{"formula": "α-cristobalite SiO2(101) with a single-silanol density of 4.9 × 10^14 cm⁻²", "case": "etch step (*O)SiF3 + HCl(g) → *OH + SiClF3(g) (HCl breaking the last Si-O back bond; once the site has reacted with 2 HF), cell area 1.63 nm²", "xc": "transition-state theory on ωB97M-V//r²SCAN+rVV10 with a CCSD(T) cluster correction", "remark": "r2SCAN+rVV10 missed its lab check on barriers", "log10 of the rate in s⁻¹ at which a free site reacts over the barrier with the gas at 1 Torr, 25 °C": -17.1, "log10 of the rate in s⁻¹ at which a free site reacts over the barrier with the gas at 1 Torr, 250 °C": -9.0, "log10 of the rate in s⁻¹ at which a free site reacts over the barrier with the gas at 1 Torr, 600 °C": -4.5, "log10 of the rate constant (s⁻¹) from the adsorbed state at 25 °C": -13.9, "log10 of the rate constant (s⁻¹) from the adsorbed state at 250 °C": -3.0, "log10 of the rate constant (s⁻¹) from the adsorbed state at 600 °C": 2.8}